First-principles data

Calculations on the orthorhombic CaNbO3(012) surface with r²SCAN yield a surface energy of 1.46 J m⁻².
Calculations on the Ag2RuCO2F6(1-12) surface (P-1, no. 2) with r²SCAN yield a surface energy of 0.12 J m⁻².
With r²SCAN, we obtain for the Rb3AgO(10-10) surface (P63/mmc, no. 194) a surface energy of 0.10 J m⁻².
With r²SCAN, we obtain for the HfTa2C2(0001) surface (R-3m, no. 166) a surface energy of 3.12 J m⁻².
Calculations on the PdTiF6(100) surface (Fm-3m, no. 225) with r²SCAN yield a surface energy of 0.35 J m⁻².
Calculations on the ZrCo3(11-23) surface (R-3m, no. 166) with r²SCAN yield a surface energy of 2.37 J m⁻².
With r²SCAN, we obtain for the (101) surface of BaMgSbF (P4/nmm) a surface energy of 0.58 J m⁻².
Calculations on the MnFeCo2(331) surface (Fm-3m, no. 225) with r²SCAN yield a surface energy of 2.75 J m⁻².
Calculations on the Co4Pd12S7(111) surface (I-43m, no. 217) with r²SCAN yield a surface energy of 0.59 J m⁻².
Calculations on the Fe4CoSiB2(111) surface (I4/mcm, no. 140) with r²SCAN yield a surface energy of 2.37 J m⁻².
With r²SCAN, we obtain for the Pr3Lu3CrSbTe(12-30) surface (P-6, no. 174) a surface energy of 0.94 J m⁻².
Calculations on the ZrTi2Mn3(21-31) surface (R3m, no. 160) with r²SCAN yield a surface energy of 1.98 J m⁻².
Calculations on the MnSc2S4(001) surface (Imma, no. 74) with r²SCAN yield a surface energy of 0.72 J m⁻².
With r²SCAN, we obtain for the Nb2W3Mo4(0001) surface (P-3m1, no. 164) a surface energy of 3.29 J m⁻².
With PBEsol, we obtain for the (2-1-13) surface of Cr6CN3 (R3) (no spin) a surface energy of 2.43 J m⁻².
With r²SCAN, we obtain for the Sc2Mn3Ni(10-17) surface (R-3m, no. 166) a surface energy of 1.81 J m⁻².